Computed values

formula	space group	system	theory	remark	result
adsorbate layer of PF₃ on Mo₃Si(110) with Si termination	-	supercell area of 1.35 nm²	optB88-vdW//rev-vdW-DF2	not checked against measurements	integral adsorption energy per adsorbate at 5.2 nm⁻² (negative if bound) -1.22 eV; integral adsorption energy per adsorbate at 5.9 nm⁻² (negative if bound) -1.15 eV
electron-induced loss of a singly charged silicon cation from gas-phase HNSi leaving neutral NH and 2 free electrons	-	parent molecule: iminosilylene	B2GP-PLYP-D3(BJ)//ωB97X-D3(BJ)	not checked against measurements	thermochemical threshold at 0 K 14.47 eV
adsorbate-free m-HfO₂(-111)	-	reaction Hf(hfac)2* + Hhfac(g) → Hf(hfac)3* + H* (on O) at a top Hf atom (originally bonded to 6 O), 1.31 nm² supercell	HSE06-D3(BJ)//r2SCAN+rVV10	not checked against measurements; a state may be metastable; crowded by its periodic images; the last uptake includes an O atom's return to its site	ligand-uptake reaction energy 0.39 eV
one ruthenium atom incorporated on the silicon sublattice of CoSi₂ at 3.8 Å below the Co/Si-terminated (110) face	-	-	BEEF-vdW on rescaled rev-vdW-DF2 geometries	the same calculation in rev-vdW-DF2 missed its lab check on pure metals	Ru-for-Si substitution energy vs. solid ruthenium and silicon 0.81 eV
loss of one Cl atom from adsorbed TiHNCl to the N/Ti-terminated TiN(100) surface, leaving TiHN* and Cl*	-	-	RPBE//rev-vdW-DF2	-	barrier height from the adsorbed reactant to the transition state 1.33 eV
process that consumes Ir(CH₂CHCH₂)₃(g) and 18 H₂O(g) and evolves 9 CO₂(g) and 51/2 H₂(g) per atom of solid iridium deposited	-	-	rev-vdW-DF2	this method missed its lab check, putting depositions too far uphill	reaction energy (electronic) 7.09 eV; free energy of reaction, ΔG_r, at 200 °C and a partial pressure of 1 bar for each gas -5.28 eV; free energy of reaction, ΔG_r, at 300 °C and a partial pressure of 1 bar for each gas -6.92 eV; free energy of reaction, ΔG_r, at 400 °C and a partial pressure of 1 bar for each gas -8.64 eV
bare Co(0001)	-	surface Co atom (bonded to 2 H and 9 Co; 0.1 Å above the adsorbate-free surface's top heavy atom) beside reacted AsH3 (split into As (on Co) and 3 × H (on Co)), coverage 1.19 per nm²	r2SCAN on r2SCAN+rVV10 geometries	other products may be lower	Co Bader charge (ground state) 0.14 e; Bader charge of Co with the core hole (hole charge included) 0.01 e; local spin magnetic moment on Co in the ground state 1.74 μB; local spin moment of Co in the presence of the core hole 0.40 μB
α-cristobalite SiO2(101) with 4.9 single silanols per nm²	-	reaction O-HfCl2(OH)* + H2O → O-HfCl(OH)2* + HCl (co-reactant's ligand exchange; following O-H* + HfCl4 → O-HfCl3* + HCl and then O-HfCl3* + H2O → O-HfCl2(OH)* + HCl; the grafted Hf is bonded to one O and one OH of the surface), 1.63 nm² cell	transition-state theory on RPBE//r2SCAN+rVV10	r2SCAN+rVV10 missed its lab check on barriers; the products lie above the transition state	decadic logarithm of the rate per available site in 1/s, from the gas phase over the barrier, at 1 Torr and 100 °C -2.8; decadic logarithm of the rate per available site in 1/s, from the gas phase over the barrier, at 1 Torr and 200 °C -1.6; decadic logarithm of the rate per available site in 1/s, from the gas phase over the barrier, at 1 Torr and 300 °C -0.9; decadic logarithm of the rate per available site in 1/s, from the gas phase over the barrier, at 1 Torr and 400 °C -0.3; log10 of the rate constant in s⁻¹ from the adsorbed state at 100 °C 3.6; log10 of the rate constant in s⁻¹ from the adsorbed state at 200 °C 5.8
a-Ta₂O₅ with a surface OH coverage of 4.7 per nm²	-	reaction O-H* + SiMe2(NMe2)2 → O-SiMe2(NMe2)* + HNMe2 (SiMe2(NMe2)2 = bis(dimethylamino)dimethylsilane), cell footprint 1.27 nm², gas pressure set to 10 Pa	transition-state theory on ωB97M-V//r2SCAN+rVV10	r2SCAN+rVV10 missed its lab check on sticking probabilities; a lower path may exist; one patch of a glass that a learned potential made; the saddle may be that of another motion; the slab has a lower form; with estimated vibrations	Arrhenius activation energy for reaction from the adsorbed state (250 °C) 0.53 eV; log10(k/s⁻¹) from the adsorbed state at 250 °C 9.4; log10 of the back-reaction rate constant in s⁻¹ at 250 °C 2.5; log10 of the fraction of impinging molecules that react at 250 °C 0.0
gas-phase reaction Al(CH2CHCH2)I2 → AlHI2 + CH2CCH2	-	-	CCSD(T)//PBE0-D3(BJ)	not checked against measurements	ΔH_rxn at 298 K 169.2 kJ/mol
perovskite-type SrTiO₃/SrZrO₃ superlattice with (001) interfaces	-	1 and 1 cation planes in turn, stress-free, space group Pc, pseudocubic axes a ≤ b	DFT-LDA	not checked against measurements; its symmetry isn't settled; omits the quantum motion that keeps real SrTiO3 non-polar	site-averaged Ti polar displacement δ_a 0.098 Å; mean Ti polar displacement ⟨u_b⟩ 0.098 Å; average polar displacement of Ti along c 0.012 Å
monoclinic HfO₂	-	Auᵢ defect, spin-1/2 center with charge 0 and roughly C1 symmetry	PBEsol on HSE06 geometries	this charge is never the stable one	total gold spin population 0.27 electrons; total hafnium spin population 0.18 electrons; total oxygen spin population 0.56 electrons
unmodified WO₃(001) in the monoclinic phase	-	ordered monolayer of the alcohol C8H18O (R-OH → RO* + H*, R = octyl, H* on a surface anion), molecular coverage 1.84 nm⁻², 1 per periodic cell	r2SCAN+rVV10 on rev-vdW-DF2 geometries	this kind of calculation missed its lab check; such changes were mostly too negative; protons moved, so the layer isn't quite the equation's product	work function shift ΔΦ on coating (vacuum-level step, excluding band bending) -1.15 eV
In-Zn-O in the amorphous phase (In:Zn at. ratio 2:1)	-	O atom (bonded to 1 In and 3 Zn; 2.95 Å from the defect) at an O vacancy (charge 0; the missing O was bonded to 2 In and 2 Zn; nearest metals In at 1.7 Å, Zn at 2.2 Å, In at 2.4 Å, Zn at 2.6 Å and Zn at 3.3 Å)	HSE06 on r2SCAN geometries	such values missed their lab check; a learned potential made the glass; the sign means little, as η is near 1	oxygen-17 quadrupolar coupling C_Q -0.99 MHz
Si0.5Ge0.5(100), with OH on each dimer's Si and H on its Ge, on alternate sides of the row, after replacing 1.6 OH per nm² by F	-	1.23 nm² supercell	HSE06//r2SCAN+rVV10	one random arrangement of the alloy; r2SCAN+rVV10 missed its lab check on level shifts	modification-induced vacuum level shift, measured against the potential deep inside the slab 0.48 eV
polar orthorhombic (Pca21) ZrO2 with Ge on 6.25% of the cation sites	-	(111) film at 0% biaxial strain, one quasi-random Zr30Ge2O64 cell, uniform polarization reversal through the tetragonal structure	DFT-LDA	not checked against measurements	ΔE_sw (switching barrier) 20.6 meV per formula unit; reaction energy of polarization switching, E_final − E_initial, without dopant rearrangement 9.6 meV per formula unit; spontaneous polarisation along c, taken as half the switched charge 48.1 μC cm⁻²
bixbyite In2O3	Ia-3	Cl migration by the interstitial mechanism, path: the lowest for long-range travel, charge -1	r2SCAN meta-GGA	not checked against measurements	migration barrier at a hydrostatic volumetric strain of -1.5% 1.903 eV; migration barrier at a hydrostatic volumetric strain of +1.5% 1.987 eV; diffusion barrier with -2% equibiaxial strain applied in the (001) plane (most favourable orientation) 1.691 eV; diffusion barrier with +2% equibiaxial strain applied in the (001) plane (most favourable orientation) 1.896 eV; activation energy for migration in the most favorable orientation, uniaxially stressed along [110] to -1% strain 1.963 eV; activation energy for migration in the most favorable orientation, uniaxially stressed along [110] to +1% strain 1.980 eV
C14 Laves phase CsNa₂	P6₃/mmc	r2SCAN-relaxed structure	HSE06 hybrid DFT	-	resistivity–mean free path product for transport along a, constant-λ approximation 34.3 ×10⁻¹⁶ Ω m²; resistivity–mean free path product for transport along c, constant-λ approximation 39.6 ×10⁻¹⁶ Ω m²; ρ·λ (constant-MFP model, with ρ taken as 3/Tr σ) 35.9 ×10⁻¹⁶ Ω m²
an extra Ru atom in amorphous SiBCN with 8% H	-	mean over cells' lowest sites	PBEsol on r2SCAN geometries	not checked against measurements; the glass is a bond-switching model; the guest binds to a flaw of the glass in some cells; charge or spin leaves the guest in some cells; inside a band	transition level (+3/+4) above E_v -1.21 eV; triple donor level (+2/+3) above E_v -0.14 eV
β-N₄Si₃	-	Sb_N defect, at the N site with 3 Si neighbors (average distance 1.74 Å), spin moment 0 μB in the 0 charge state and 1 μB in the -1 charge state	r2SCAN meta-GGA	it has rearranged away from the named sites; one charge is never the lowest (negative U); such energies were too low in their lab check	vertical photoionization energy for electron emission from charge state -1 2.45 eV; E_em for hole capture at q = -1 (vertical, if radiative) 2.54 eV
molybdenum adatom on aluminum (111)	-	-	DFT (PBEsol)	the same calculation in r2SCAN+rVV10 missed its lab check on barriers; functionals disagree on its spin	adatom migration barrier for hopping in the most favorable direction 0.196 eV; activation energy for adatom exchange with a surface atom 0.108 eV
anion dissociation (AlF₂Cl⁻ → AlF₂ + Cl⁻, gas phase)	-	-	ωB97M-V//ωB97X-D3(BJ)	not checked against measurements	dissociation energy D_0 2.45 eV
*CH₃C(C)NCHC → *CH₂C(C)NCHC + *H over Ni(111)	-	-	r2SCAN+rVV10//rev-vdW-DF2	not checked against measurements	reaction energy with each species adsorbed separately 0.56 eV
HfC	Fm-3m	H migration by the interstitial mechanism, no tunneling	r2SCAN + harmonic transition-state theory	not checked against measurements; most of the impurity would be trapped at vacancies, so a measured diffusivity would be lower	log₁₀[D(100 °C)/(m² s⁻¹)] -15.1; log₁₀[D(400 °C)/(m² s⁻¹)] -11.5; log₁₀[D(800 °C)/(m² s⁻¹)] -9.7; Arrhenius activation energy E_a of diffusion at 400 °C 0.62 eV; common logarithm of the diffusion frequency factor D₀ in m²/s at 400 °C -6.9